{"formula": "C2H8N2O3", "sg": "Pna21", "xc": "r2SCAN+rVV10", "electron effective mass mn* (density of states) [m0]": 17, "conduction band effective density of states Nc at 300 K [cm⁻³]": 1.8e+21, "energy difference between the first and second conduction bands [eV]": 0.00, "mh [m0]": 49, "hole density-of-states effective mass [m0]": 18, "effective density of states in the valence band at 300 K [cm⁻³]": 1.9e+21}
{"formula": "Gd5In3", "sg": "I4/mcm", "xc": "r2SCAN", "shortest Gd–Gd distance [Å]": 3.05, "shortest In–In distance [Å]": 3.05, "minimum Gd–In interatomic distance [Å]": 3.21}
{"formula": "SrLaGaS4", "sg": "P21/m", "xc": "r2SCAN+rVV10", "energy separation between the two highest valence bands [eV]": 0.29}
{"formula": "CaScGa2", "sg": "P4/mmm", "xc": "r2SCAN", "unscreened intraband plasma energy [eV]": 4.68, "lowest principal unscreened plasma frequency [eV]": 4.24, "lowest plasmon frequency [eV]": 13.29, "solar absorptance αs (opaque) [%]": 42, "visible transmittance T_vis at a film thickness of 10 nm [%]": 19, "hyperbolic bandwidth [eV]": 0.00}
{"formula": "Sc3MnPd2", "sg": "Pmmm", "xc": "r2SCAN", "magnitude of CQ(Pd) [MHz]": 47.8, "highest-frequency Pd NQR line [MHz]": 14.3}
{"formula": "Cs2RbVO4", "sg": "P21/m", "xc": "HSE06", "calculated minimum vertical gap between the valence and conduction bands [eV]": 5.50, "calculated electronic band gap Eg with SOC included [eV]": 5.45}
{"formula": "BiAuS2", "sg": "Pm", "xc": "r2SCAN+rVV10", "hole effective mass at 4 degrees from the direction perpendicular to the ab plane [m0]": 0.41, "mh* along b [m0]": 3.0, "mh at 4° to [100] [m0]": 5.4}
{"formula": "Tl4PuO5", "sg": "I4/m", "xc": "r2SCAN", "Pu-projected spin moment magnitude from a calculation with spin-orbit coupling [Bohr magnetons]": 1.79}
{"formula": "SrAgZn2", "sg": "R3m", "xc": "r2SCAN", "reflectance at 450 nm [%]": 59, "reflectance at 550 nm [%]": 65, "reflectance at 633 nm [%]": 65, "reflectance at 650 nm [%]": 67}
{"formula": "La4YAg5", "sg": "P4/mmm", "xc": "r2SCAN", "La 5d PDOS per atom integrated over occupied states": 2.3, "centroid of the occupied La 5d PDOS (EF = 0) [eV]": -1.71, "La 4f PDOS per atom integrated over occupied states": 0.1, "centroid of the occupied La 4f PDOS (EF = 0) [eV]": -1.47, "Y 4d PDOS per atom integrated over occupied states": 2.0, "centroid of the occupied Y 4d PDOS (EF = 0) [eV]": -1.88}
{"formula": "Sr2Ni(SeO3)2Cl2", "sg": "P21/c", "xc": "r2SCAN+U shifted to the HSE06 gap", "refractive index in the long-wavelength limit": 1.84, "high-frequency dielectric constant ε∞": 3.39, "refractive index n (λ = 589 nm)": 1.87, "Δn (long-wavelength limit)": 0.082, "optical anisotropy Δn (589 nm)": 0.088, "reciprocal dispersive power": 42}
{"formula": "Y5AsSe4", "sg": "Immm", "xc": "r2SCAN", "bulk resistivity times mean free path along the axis where the product is largest [×10⁻¹⁶ Ω m²]": 14.7}
{"formula": "BaCuCr2O8", "sg": "P-1", "xc": "r2SCAN", "stiffness matrix element C44 [GPa]": 29.3, "stiffness matrix element C55 [GPa]": 41.4, "stiffness matrix element C66 [GPa]": 36.2, "stiffness matrix element C14 [GPa]": -16.6, "stiffness matrix element C15 [GPa]": -5.1, "stiffness matrix element C16 [GPa]": 7.8}
{"formula": "YCrO4 (yttrium chromate(V))", "sg": "I4122", "xc": "r2SCAN+U", "site-resolved magnetic moment (Cr) [Bohr magnetons]": 0.80}
{"formula": "Zr6N", "sg": "P-31m", "xc": "r2SCAN", "average Bader charge of Zr [e]": 0.33, "average Bader charge of N [e]": -1.96}
{"formula": "Sc2Ni2Pd", "sg": "P4/mbm", "xc": "r2SCAN", "unscreened intraband plasma energy [eV]": 4.07, "lowest principal unscreened plasma frequency [eV]": 3.99, "lowest plasmon frequency [eV]": 11.18, "plasmonic FOM (−Re ε/Im ε) at 633 nm": 0.35, "solar absorptance αs (opaque) [%]": 38, "visible transmittance T_vis at a film thickness of 10 nm [%]": 25}
{"formula": "LaPd2BiAs", "sg": "P4/nmm", "xc": "r2SCAN", "DOS at the Fermi level [per eV per atom]": 0.33}
{"formula": "Ca2RuPdN", "sg": "P4/mmm", "xc": "r2SCAN", "interband imaginary permittivity ε″ at 0.5 eV": 36, "interband imaginary permittivity ε″ at 0.75 eV": 27, "interband imaginary permittivity ε″ at 1 eV": 40, "interband imaginary permittivity ε″ at 1.25 eV": 24, "interband imaginary permittivity ε″ at 1.5 eV": 13, "interband imaginary permittivity ε″ at 2 eV": 7.4}
{"formula": "RbSrMgBr5", "sg": "C2/c", "xc": "r2SCAN+SOC", "VB spin splitting [meV]": 0.00, "VB spin-splitting coefficient α [eV Å]": 0.00, "conduction-band spin splitting [meV]": 0.00, "SOC-induced spin-splitting parameter α (conduction band) [eV Å]": 0.00}
{"formula": "Hg2(HF2)F4", "sg": "C2/m", "xc": "r2SCAN", "average Bader volume of Hg [Å³]": 17.9, "average Bader volume of H [Å³]": 0.9, "average Bader volume of F [Å³]": 16.6}
{"formula": "BaLa3Cr3TiO12", "sg": "Pmmm", "xc": "r2SCAN", "critical temperature for antiferromagnetic order [K]": 243, "mean-field ordering temperature [K]": 420, "Curie–Weiss temperature [K]": -468, "bandwidth of the spin-wave dispersion [meV]": 87, "maximum magnon velocity v_max [km s⁻¹]": 29, "minimum spin-wave velocity [km s⁻¹]": 15}
{"formula": "Hf2ZrGe", "sg": "Cmcm", "xc": "r2SCAN", "interband imaginary permittivity ε″ at 0.5 eV": 34, "interband imaginary permittivity ε″ at 0.75 eV": 25, "interband imaginary permittivity ε″ at 1 eV": 24, "interband imaginary permittivity ε″ at 1.25 eV": 26, "interband imaginary permittivity ε″ at 1.5 eV": 26, "interband imaginary permittivity ε″ at 2 eV": 23}
{"formula": "LiMgAlH6", "sg": "P42nm", "xc": "r2SCAN shifted to the HSE06 gap", "ordinary index no at 589 nm (E ⊥ c)": 1.93, "refractive index nc at 589 nm": 1.95}
{"formula": "Ag2Au3In2", "sg": "C2/m", "xc": "r2SCAN", "interband imaginary permittivity ε″ at 0.5 eV": 91, "interband imaginary permittivity ε″ at 0.75 eV": 56, "interband imaginary permittivity ε″ at 1 eV": 54, "interband imaginary permittivity ε″ at 1.25 eV": 41, "interband imaginary permittivity ε″ at 1.5 eV": 29, "interband imaginary permittivity ε″ at 2 eV": 15}